Simulation summary

| Compound | Case | Functional | Remark | Classical capture barrier from the configuration-coordinate curves (hole capture at charge 0) [eV] |
|---|---|---|---|---|
| baddeleyite-type HfO$_2$ | H–N complex (H$_{\mathrm{i}}$–N$_{\mathrm{i}}$), net spin moment: 1 μB for charge +1, 0 μB for charge 0, metastable defect configuration for charge +1 | DD-r2SCAN | one charge is never the lowest (negative U); the host also self-traps holes; from an extrapolated curve; such barriers missed their lab check, and real ones can be far lower | 0.04 |